First-principles data

Cl-terminated Si(100)-(2×1) (one Cl per dimer atom), etch step (*Ge)(*Si)SiCl2 + HCl(g) → (*Ge)SiCl3 + *SiH (HCl breaking the Si-Si back bond; once the site has reacted with 1 Cl2; Ge in place of one of the site's Si neighbours), cell area 1.18 nm² / r2SCAN+rVV10 (remark: includes the strain of a crowded layer) / new Si-Cl bond length in the product: 2.04 Å / new Si-H bond length in the product: 1.49 Å